{"compound": "Al5Sb3Se3", "space_group": "Pmm2, No. 25", "system": "+1.6% [010] uniaxial strain", "method": "SevenNet-l3i5 (machine-learned potential)", "volume [Å³ per atom]": 29.7}
{"compound": "Cs2O (caesium oxide)", "system": "freestanding sheet", "method": "WC", "electron affinity [eV]": 1.01}
{"compound": "InPSTe2", "space_group": "Imm2, No. 44", "method": "PET-OMat-S (machine-learned potential)", "remark": "doubtful: it relaxed to a cell whose proportions differ from the given one's by over 8%", "volume [Å³ per atom]": 31.2}
{"compound": "intermetallic Pd3Ga", "space_group": "P6_3/mmc, No. 194", "system": "with the lattice vectors of Pd3Al", "method": "HSE06", "theoretical band gap [eV]": 0.00}
{"compound": "sodium nickel oxide (Na2NiO2)", "space_group": "Immm, No. 71", "system": "(100) in-plane biaxial strain of -1%", "method": "r2SCAN", "lattice constant a [Å]": 2.840, "lattice constant b [Å]": 4.488, "lattice constant c [Å]": 9.345, "density [g/cm³]": 3.811, "mean distance to the nearest neighbour [Å]": 2.042, "shortest distance from Na to its first shell of neighbours [Å]": 2.282}
{"compound": "intermetallic Sc2CrIr9", "space_group": "P4/mmm, No. 123", "method": "PET-OMat-S (machine-learned potential)", "formation energy [eV per atom]": -0.49}
{"compound": "As6C6Mn2Ru", "space_group": "P-31m, No. 162", "method": "PBEsol", "remark": "not the ground state", "formation energy [eV per atom]": 1.40}
{"compound": "intermetallic Sc4ZnAuAg6", "space_group": "I4mm, No. 107", "method": "HSE06", "density of states within about 0.4 eV of the Fermi level [states/eV per atom]": 0.245}